NbNBr2 (Imm2) by r²SCAN+rVV10, averaged at 300 K → ⟨m$_h$*⟩ 0.50 m_e
BiInBr6 (R-3) by r²SCAN+rVV10, averaged at 300 K → ⟨m$_h$*⟩ 2.27 m_e